First-principles data

[hybrid DFT (HSE06)] InGaZnO4 (indium gallium zinc oxide) [No. 10], complex of a Zn-on-Ga antisite defect and a Zn-on-Ga antisite defect (Zn(Ga)–Zn(Ga)), Ga and Zn ordered in rows, charge +1, spin 3/2, about Cs symmetry, nucleus: Ga with 5 O at 1.84 to 2.15 Å, 3.97 Å from the atom with the most spin, mean of 2 alike: net spin on the atom (in its Voronoi cell) = -0.010 electrons, net s spin on the atom (in its PAW sphere) = -0.004 electrons, net p spin on the atom (in its PAW sphere) = -0.009 electrons, net d spin on the atom (in its PAW sphere) = -0.001 electrons